Simulation summary

| Compound | Space group | System | Method | Result |
|---|---|---|---|---|
| ZnHf | Pm3̄m, cubic | (110) face | r²SCAN | work function 4.3 eV |
| Mn₆SiB₂ | Immm, orthorhombic | - | r²SCAN | bulk modulus B 146 GPa |
| InSiTe₃ | P3̄1m, trigonal | (101̄3) face | r2SCAN+rVV10 | surface energy 0.2 J/m2 |
| C₇H₄OClF | P2₁/c, monoclinic | (210) face | r2SCAN+rVV10 | surface energy 0.2 J/m2 |